[r2SCAN + Landauer transport] Σ3 (7 7 -11)/(-5 -5 13) [1-10] asymmetric tilt grain boundary in rhodium, fcc phase (remark: this method missed its lab check): specific resistance = 0.420 fΩ m², mean electron reflection probability (incident from the (7 7 -11) grain) = 48.3 %, mean electron reflection probability (incident from the (-5 -5 13) grain) = 50.2 %, Landauer conductance per area = 1.170 ×10¹⁵ S/m²
[PBEsol+SOC + Landauer transport] Σ29 (730)[001] symmetric tilt grain boundary in bcc W (remark: the same calculation in r2SCAN missed its lab check): specific resistance = 1.98 fΩ m², mean electron reflection probability = 61.2 %, Landauer conductance per area = 0.3100 ×10¹⁵ S/m²
[LAK + Landauer transport] the (10-14)[1-210] symmetric tilt grain boundary in hcp Re (remark: the same calculation in r2SCAN missed its lab check): specific resistance = 0.893 fΩ m², mean electron reflection probability = 55.0 %, Landauer conductance per area = 0.6152 ×10¹⁵ S/m²
[r2SCAN + Landauer transport] the Si-rich antiphase boundary on (0 0 1) with displacement vector 1/3[0 0 -1] in C11b WSi2 (remark: this method missed its lab check on pure metals' clean boundaries; sensitive to the cell, as the crystal has few channels): specific resistance = 3.14 fΩ m², mean electron reflection probability = 29.9 %, Landauer conductance per area = 0.09512 ×10¹⁵ S/m²
[PBEsol + Landauer transport] the bcc W(110) / one sheet of graphene / bcc W(110) junction, listed from the bottom up, matched at 8:11:8 surface cells, strained by up to 2%, each crystal's close-packed rows turned from the last one's by 11° then 11°, taking the sheet's zigzag rows (remark: the same calculation in r2SCAN missed its lab check on sharp joins of pure metals; an idealized interface; a layer is distorted or partly rebuilt): specific resistance = 2.51 fΩ m², mean electron reflection probability = 69.3 %, Landauer conductance per area = 0.2763 ×10¹⁵ S/m²
[PBEsol + Landauer transport] the Σ13 (31-40)[0001] symmetric tilt grain boundary in hcp Hf (remark: the same calculation in r2SCAN missed its lab check; may depend on the cell's size): specific resistance = 3.26 fΩ m², mean electron reflection probability = 63.1 %, Landauer conductance per area = 0.1934 ×10¹⁵ S/m²
[PBEsol + Landauer transport] Mo2N (fcc metal with ordered N in half of its octahedral holes)(001) / fcc Cu(111) junction, stacking from bottom to top, 3:10 coincidence cell, strain ≤ 1.5%, close-packed rows rotated by 14° from one crystal to the next (remark: the same calculation in r2SCAN missed its lab check on sharp joins of pure metals; an idealized interface; may not be converged): specific resistance = 2.46 fΩ m², mean electron reflection probability (incident from the lower Mo2N) = 65.6 %, mean electron reflection probability (incident from the upper Cu) = 74.6 %, Landauer conductance per area = 0.2845 ×10¹⁵ S/m²
[LAK + Landauer transport] the hcp Ru(0001) / CrB-type HfAl(001) junction, listed from the bottom up, matched at 8:3 surface cells, strained by up to 2%, close-packed rows parallel (remark: the same calculation in r2SCAN missed its lab check on sharp joins of pure metals; an idealized interface): specific resistance = 2.68 fΩ m², mean electron reflection probability (incident from the lower Ru) = 85.7 %, mean electron reflection probability (incident from the upper HfAl) = 43.3 %, Landauer conductance per area = 0.2404 ×10¹⁵ S/m²
[r2SCAN + Landauer transport] bcc Mo(110) / W-terminated W5Si3-type W5Si3(110) junction, stacking from bottom to top, 18:4 coincidence cell, strain ≤ 2.3%, close-packed rows rotated by 7° from one crystal to the next (remark: this method missed its lab check on sharp joins of pure metals; an idealized interface; may not be converged): specific resistance = 2.71 fΩ m², mean electron reflection probability (incident from the lower Mo) = 78.7 %, mean electron reflection probability (incident from the upper W5Si3) = 51.1 %, Landauer conductance per area = 0.2399 ×10¹⁵ S/m²
[PBEsol + Landauer transport] Σ29 (423)[11-2] symmetric tilt grain boundary in fcc Ir (remark: the same calculation in r2SCAN missed its lab check): specific resistance = 0.528 fΩ m², mean electron reflection probability = 51.1 %, Landauer conductance per area = 0.9678 ×10¹⁵ S/m²
[LAK + Landauer transport] bcc Mo(110) / 3 atomic planes of N-terminated rock-salt TiN(111) / hcp Ru(0001) junction, bottom layer first, near-coincidence cell with 14, 12 and 15 surface unit cells, strain no more than 3.8%, twist angles between neighbouring crystals' close-packed directions θ1 = 0°, θ2 = 19° (remark: the same calculation in r2SCAN missed its lab check on sharp joins of pure metals; an idealized interface): specific resistance = 3.51 fΩ m², mean electron reflection probability (incident from the lower Mo) = 79.6 %, mean electron reflection probability (incident from the upper Ru) = 86.0 %, Landauer conductance per area = 0.2359 ×10¹⁵ S/m²
[r2SCAN + Landauer transport] MnP-type NiSi(010) / about 5 Å of melt-quenched TiN / MnP-type NiSi(010) junction, lowest-energy structure of 3 small-cell samples, stack written from bottom to top, close-packed directions parallel (remark: this method missed its lab check on sharp joins of pure metals; a learned potential made the glass; the film has reacted with the leads): specific resistance = 4.32 fΩ m², mean electron reflection probability = 71.0 %, Landauer conductance per area = 0.1644 ×10¹⁵ S/m²
[PBEsol + Landauer transport] asymmetric 67° grain boundary (0 1 -3)/(-3 -2 3) in D023 Al3Zr (remark: the same calculation in r2SCAN missed its lab check on pure metals' clean boundaries; a form of nearly equal energy has another resistance): specific resistance = 2.68 fΩ m², mean electron reflection probability (incident from the (0 1 -3) grain) = 51.3 %, mean electron reflection probability (incident from the (-3 -2 3) grain) = 54.5 %, Landauer conductance per area = 0.1975 ×10¹⁵ S/m²
[PBEsol + Landauer transport] asymmetric [110] tilt grain boundary in fcc Cu with misorientation angle 55.9° and boundary planes (-1 1 11)/(-7 7 5) (remark: the same calculation in r2SCAN missed its lab check; a lower structure may exist; a form of nearly equal energy has another resistance; may not be converged): specific resistance = 0.136 fΩ m², mean electron reflection probability (incident from the (-1 1 11) grain) = 13.4 %, mean electron reflection probability (incident from the (-7 7 5) grain) = 13.0 %, Landauer conductance per area = 0.9717 ×10¹⁵ S/m²
[PBEsol + Landauer transport] Σ31 (51-60)[0001] symmetric tilt grain boundary in hcp Ru (remark: the same calculation in r2SCAN missed its lab check; a lower structure may exist): specific resistance = 0.686 fΩ m², mean electron reflection probability = 49.6 %, Landauer conductance per area = 0.7222 ×10¹⁵ S/m²
[r2SCAN + Landauer transport] Rh-on-Al point defect in the 52.2° asymmetric (3 -4 0)//(2 -11 10) Σ75 grain boundary of RhAl (CsCl structure), most favorable arrangement found at an antisite density of 1.5 nm⁻² (remark: this method missed its lab check on pure metals' clean boundaries): specific resistance = 4.50 fΩ m², mean electron reflection probability (incident from the (3 -4 0) grain) = 65.3 %, mean electron reflection probability (incident from the (2 -11 10) grain) = 65.2 %, Landauer conductance per area = 0.1451 ×10¹⁵ S/m²
[r2SCAN + Landauer transport] Σ3 asymmetric tilt grain boundary with (44-5) and (-2-27) boundary planes about the [1-10] axis in CsCl-type NiAl (remark: this method missed its lab check on pure metals' clean boundaries): specific resistance = 0.431 fΩ m², mean electron reflection probability (incident from the (44-5) grain) = 33.1 %, mean electron reflection probability (incident from the (-2-27) grain) = 28.8 %, Landauer conductance per area = 0.7191 ×10¹⁵ S/m²
[LAK + Landauer transport] MoP (10-12) twin boundary (WC type) (remark: the same calculation in r2SCAN missed its lab check on pure metals' clean boundaries): specific resistance = 1.12 fΩ m², mean electron reflection probability = 44.3 %, Landauer conductance per area = 0.3938 ×10¹⁵ S/m²
[r2SCAN + Landauer transport] the Ti-terminated rock-salt TiN(111) / C11b MoSi2(110) junction, listed from the bottom up, matched at 7:3 surface cells, strained by up to 0.6%, each crystal's close-packed rows turned from the last one's by 19° (remark: this method missed its lab check on sharp joins of pure metals; an idealized interface; sensitive to the cell, as the crystal has few channels): specific resistance = 9.46 fΩ m², mean electron reflection probability (incident from the lower TiN) = 94.7 %, mean electron reflection probability (incident from the upper MoSi2) = 38.1 %, Landauer conductance per area = 0.07018 ×10¹⁵ S/m²
[LAK + Landauer transport] MnP-type NiSi(010) / 4 atomic planes of bcc Ta(110) / MnP-type NiSi(010) junction, bottom layer first, near-coincidence cell with 3, 11 and 3 surface unit cells, strain no more than 1.1%, twist angles between neighbouring crystals' close-packed directions θ1 = 7°, θ2 = 7° (remark: the same calculation in r2SCAN missed its lab check on sharp joins of pure metals; an idealized interface; a lower structure may exist): specific resistance = 3.31 fΩ m², mean electron reflection probability = 64.6 %, Landauer conductance per area = 0.1955 ×10¹⁵ S/m²
[PBEsol + Landauer transport] C11b WSi2(110) / about 10 Å of melt-quenched TaN / C11b WSi2(110) junction, lowest-energy structure of 3 small-cell samples, stack written from bottom to top, close-packed directions parallel (remark: the same calculation in r2SCAN missed its lab check on sharp joins of pure metals; a learned potential made the glass; sensitive to the cell, as the crystal has few channels): specific resistance = 15.8 fΩ m², mean electron reflection probability = 68.5 %, Landauer conductance per area = 0.04349 ×10¹⁵ S/m²
[LAK + Landauer transport] the Σ33 (714)[11-2] symmetric tilt grain boundary in CsCl-type IrAl (remark: the same calculation in r2SCAN missed its lab check on pure metals' clean boundaries; may not be converged): specific resistance = 9.04 fΩ m², mean electron reflection probability = 71.9 %, Landauer conductance per area = 0.07947 ×10¹⁵ S/m²
[r2SCAN + Landauer transport] Σ13 (510)[001] symmetric tilt grain boundary in CsCl-type RuAl (remark: this method missed its lab check on pure metals' clean boundaries): specific resistance = 0.642 fΩ m², mean electron reflection probability = 45.1 %, Landauer conductance per area = 0.7028 ×10¹⁵ S/m²
[PBEsol + Landauer transport] junction of two bcc Mo(110) electrodes separated by Si at 3.6 atoms per nm², stack given from the bottom upwards, close-packed rows aligned (remark: the same calculation in r2SCAN missed its lab check on sharp joins of pure metals; an idealized interface): specific resistance = 0.533 fΩ m², mean electron reflection probability = 38.9 %, Landauer conductance per area = 0.7295 ×10¹⁵ S/m²
[PBEsol+SOC + Landauer transport] sigma-3 [1-10] tilt boundary joining the (77-8) plane of one bcc Ta grain to the (-1-14) plane of the other (remark: the same calculation in r2SCAN missed its lab check): specific resistance = 0.445 fΩ m², mean electron reflection probability (incident from the (77-8) grain) = 43.6 %, mean electron reflection probability (incident from the (-1-14) grain) = 44.7 %, Landauer conductance per area = 0.9914 ×10¹⁵ S/m²
[PBEsol + Landauer transport] Σ9 (221)[1-10] symmetric tilt grain boundary in bcc Nb (remark: the same calculation in r2SCAN missed its lab check): specific resistance = 0.513 fΩ m², mean electron reflection probability = 49.3 %, Landauer conductance per area = 0.9600 ×10¹⁵ S/m²
[LAK + Landauer transport] the CsCl-type RuSi(110) / 6.7 Cl atoms per nm² / CsCl-type RuSi(110) junction, listed from the bottom up, close-packed rows parallel (remark: the same calculation in r2SCAN missed its lab check on sharp joins of pure metals; an idealized interface): specific resistance = 9.15 fΩ m², mean electron reflection probability = 79.8 %, Landauer conductance per area = 0.08723 ×10¹⁵ S/m²
[PBEsol+SOC + Landauer transport] [1-10] symmetric tilt grain boundary Σ9(221) in fcc gold (remark: the same calculation in r2SCAN missed its lab check): specific resistance = 0.384 fΩ m², mean electron reflection probability = 25.0 %, Landauer conductance per area = 0.6511 ×10¹⁵ S/m²
[r2SCAN + Landauer transport] (10-14)[1-210] symmetric tilt GB in hcp Zr (remark: this method missed its lab check; may include another fault beside the boundary; may depend on the cell's size; the boundary changed form in its last relaxation): specific resistance = 2.92 fΩ m², mean electron reflection probability = 63.1 %, Landauer conductance per area = 0.2159 ×10¹⁵ S/m²
[PBEsol + Landauer transport] Σ5(210)[001] symmetric tilt GB in fcc Al (remark: the same calculation in r2SCAN missed its lab check): specific resistance = 0.385 fΩ m², mean electron reflection probability = 36.6 %, Landauer conductance per area = 0.9493 ×10¹⁵ S/m²
[r2SCAN + Landauer transport] MnP-type NiSi(010) / 7 N atoms nm⁻² / MnP-type NiSi(010), stack given from the bottom upwards, close-packed rows aligned (remark: this method missed its lab check on sharp joins of pure metals; an idealized interface): specific resistance = 2.37 fΩ m², mean electron reflection probability = 56.9 %, Landauer conductance per area = 0.2401 ×10¹⁵ S/m²
[LAK + Landauer transport] Mo/TiN/Mo trilayer of bcc Mo(110) and approximately 5 Å of TiN quenched from the melt, lowest-energy structure of 3 small-cell samples, stack written from bottom to top, close-packed directions parallel (remark: the same calculation in r2SCAN missed its lab check on sharp joins of pure metals; a learned potential made the glass; the film has reacted with the leads): specific resistance = 2.39 fΩ m², mean electron reflection probability = 72.8 %, Landauer conductance per area = 0.3041 ×10¹⁵ S/m²